Simulation summary

A nanosheet of ordered W0.5Mo0.5Te2 (ε_biax = +2.4% in plane) was studied in DFT-PBEsol, where its electron affinity (EA) equals 3.96 eV.
A nanosheet of SnPtS4 (lattice parameters set to SnPtSe4 values) was studied in DFT-PBE, where its electron affinity (EA) equals 4.89 eV.
Within hybrid DFT (HSE06), a nanosheet of TiSSe (lattice parameters set to SnSSe values) is found to have an electron affinity (EA) of 5.30 eV.
Within DFT-PBE, a nanosheet of ordered Zr0.25Hf0.75S2 (lattice parameters set to ZrPb3S8 values) is found to have an electron affinity (EA) of 5.06 eV.